rhombohedral Sn5S4Se in R-3m, #166
functional: PET-OMAD-S (machine-learned potential)
shear modulus (VRH average): 24.74 GPa
VRH Young's modulus: 65.18 GPa
C11: 92.54 GPa
C12: 34.88 GPa
C13: 51.58 GPa
C33: 73.92 GPa

orthorhombic Mg3CdO4 in Pmmm, #47
functional: PBEsol
shear modulus (VRH average): 91.87 GPa
VRH Young's modulus: 230.2 GPa
isotropic Poisson ratio (VRH): 0.253
polycrystalline longitudinal elastic wave velocity v_l: 7.480 km/s
S-wave velocity of the polycrystalline material: 4.303 km/s

SrPb2SnTe4 in P4/mmm
functional: MACE-MPA-0 (machine-learned potential)
shear modulus (VRH average): 20.02 GPa
VRH Young's modulus: 51.05 GPa
C11: 64.43 GPa
C12: 36.85 GPa
C13: 11.60 GPa
C33: 91.06 GPa

trigonal Ga4Al2P5Sb in P3m1, #156
functional: PBEsol
shear modulus (VRH average): 40.09 GPa
VRH Young's modulus: 102.3 GPa
C11: 129.2 GPa
C12: 51.12 GPa
C13: 39.77 GPa
C33: 164.9 GPa

rhombohedral In3GaSb4 in R-3m, #166
functional: PET-OMat-S (machine-learned potential)
shear modulus (VRH average): 9.57 GPa
VRH Young's modulus: 26.89 GPa
C11: 61.72 GPa
C12: 31.73 GPa
C13: 48.07 GPa
C33: 58.38 GPa

orthorhombic indium(III) arsenate (InAsO4) in Cmmm, #65
functional: PBEsol
shear modulus (VRH average): 76.14 GPa
VRH Young's modulus: 200.4 GPa
isotropic Poisson ratio (VRH): 0.316
polycrystalline longitudinal elastic wave velocity v_l: 6.685 km/s
S-wave velocity of the polycrystalline material: 3.467 km/s
elastic Debye temperature θ_D: 518.1 K

rhombohedral Cd2HfSnO6 in R3, #146
functional: MACE-MPA-0 (machine-learned potential)
shear modulus (VRH average): 73.37 GPa
VRH Young's modulus: 191.2 GPa
maximum zone-centre phonon frequency ω_max of the modelled cell: 703.6 1/cm
E_mix (ref. CdSnO3 and CdHfO3, both R3c): 1.314 meV/atom
isotropic Poisson ratio (VRH): 0.303
polycrystalline longitudinal elastic wave velocity v_l: 5.718 km/s

trigonal Zr3C2N in P-3m1, #164
functional: MACE-MPA-0 (machine-learned potential)
shear modulus (VRH average): 182.7 GPa
VRH Young's modulus: 445.4 GPa
C11: 508.4 GPa
C12: 145.2 GPa
C13: 145.9 GPa
C33: 488.4 GPa

tetragonal K2NiCl4 in P4/mmm, #123
functional: r2SCAN
shear modulus (VRH average): 9.86 GPa
VRH Young's modulus: 24.57 GPa
C11: 35.26 GPa
C12: 4.09 GPa
C13: 9.59 GPa
C33: 28.42 GPa

rhombohedral WMoSi3C5 in R3m, #160
functional: PET-OMat-S (machine-learned potential)
shear modulus (VRH average): 84.77 GPa
VRH Young's modulus: 224.4 GPa
C11: 341.6 GPa
C12: 153.8 GPa
C13: 121.0 GPa
C33: 436.3 GPa

rhombohedral Al4GaPAs4 in R3m, #160
functional: GFN1-xTB (tight binding)
shear modulus (VRH average): 30.01 GPa
VRH Young's modulus: 78.16 GPa
C11: 113.4 GPa
C12: 45.71 GPa
C13: 38.43 GPa
C33: 120.5 GPa

monoclinic CaOCl in C2/m, #12
functional: PBEsol+D3
shear modulus (VRH average): 16.95 GPa
VRH Young's modulus: 43.98 GPa
isotropic Poisson ratio (VRH): 0.297